Simulation summary

crystal & space group & theory & result \\
\hline
tetragonal Co$_4$LaCaP$_4$ & P4/mmm & r2SCAN & second-order elastic constant C$_{11}$ 255 GPa; second-order elastic constant C$_{12}$ 39.8 GPa; second-order elastic constant C$_{13}$ 76.7 GPa; second-order elastic constant C$_{33}$ 110 GPa; second-order elastic constant C$_{44}$ 84.2 GPa; second-order elastic constant C$_{66}$ 85.2 GPa \\
cubic AlGaCu & F$\bar{4}$3m & r2SCAN & second-order elastic constant C$_{11}$ 159 GPa; second-order elastic constant C$_{12}$ 78.8 GPa; second-order elastic constant C$_{44}$ 64.9 GPa \\
Ho6Co2Ga & Immm & r2SCAN & second-order elastic constant C$_{44}$ 36.5 GPa; second-order elastic constant C$_{55}$ 33.1 GPa; second-order elastic constant C$_{66}$ 29.5 GPa \\
monoclinic Cr$_2$Mo$_3$V$_4$ & C2/m & r2SCAN & second-order elastic constant C$_{46}$ -3.8 GPa \\
tetragonal AlAgCa$_6$ & I4/mmm & r2SCAN & second-order elastic constant C$_{11}$ 43.8 GPa; second-order elastic constant C$_{12}$ 12.1 GPa; second-order elastic constant C$_{13}$ 18.8 GPa; second-order elastic constant C$_{33}$ 32.1 GPa; second-order elastic constant C$_{44}$ 20.1 GPa; second-order elastic constant C$_{66}$ 15.2 GPa \\
MnFeP2 & Pmc21 & r2SCAN & second-order elastic constant C$_{11}$ 233 GPa; second-order elastic constant C$_{12}$ 81.9 GPa; second-order elastic constant C$_{13}$ 65.2 GPa; second-order elastic constant C$_{22}$ 320 GPa; second-order elastic constant C$_{23}$ 86.1 GPa; second-order elastic constant C$_{33}$ 331 GPa \\
triclinic Cr$_2$AgBaO$_8$ & P$\bar{1}$ & r2SCAN & second-order elastic constant C$_{44}$ 29.4 GPa; second-order elastic constant C$_{55}$ 19.8 GPa; second-order elastic constant C$_{66}$ 31.0 GPa; second-order elastic constant C$_{14}$ 6.3 GPa; second-order elastic constant C$_{15}$ 1.3 GPa; second-order elastic constant C$_{16}$ 5.5 GPa \\
monoclinic Nb$_2$Ti$_4$C$_3$S$_3$ & C2/c & r2SCAN & second-order elastic constant C$_{46}$ -0.1 GPa \\
orthorhombic TiNaCsO$_3$ & Cmcm & r2SCAN & second-order elastic constant C$_{11}$ 142 GPa; second-order elastic constant C$_{12}$ 28.8 GPa; second-order elastic constant C$_{13}$ 21.9 GPa; second-order elastic constant C$_{22}$ 68.1 GPa; second-order elastic constant C$_{23}$ 37.9 GPa; second-order elastic constant C$_{33}$ 222 GPa \\
triclinic In$_3$Eu$_8$ & P$\bar{1}$ & r2SCAN & second-order elastic constant C$_{11}$ 41.3 GPa; second-order elastic constant C$_{12}$ 14.3 GPa; second-order elastic constant C$_{13}$ 13.0 GPa; second-order elastic constant C$_{22}$ 41.6 GPa; second-order elastic constant C$_{23}$ 14.3 GPa; second-order elastic constant C$_{33}$ 44.9 GPa \\
triclinic Cr$_{11}$NiS$_{16}$ & P$\bar{1}$ & r2SCAN & second-order elastic constant C$_{44}$ 48.2 GPa; second-order elastic constant C$_{55}$ 41.4 GPa; second-order elastic constant C$_{66}$ 60.5 GPa; second-order elastic constant C$_{14}$ 0.8 GPa; second-order elastic constant C$_{15}$ -1.2 GPa; second-order elastic constant C$_{16}$ -6.2 GPa \\
(C6H8N4)Cl2 & C2/m & r²SCAN+rVV10 & second-order elastic constant C$_{11}$ 23.9 GPa; second-order elastic constant C$_{12}$ 17.5 GPa; second-order elastic constant C$_{13}$ 16.4 GPa; second-order elastic constant C$_{22}$ 27.0 GPa; second-order elastic constant C$_{23}$ 15.8 GPa; second-order elastic constant C$_{33}$ 16.6 GPa \\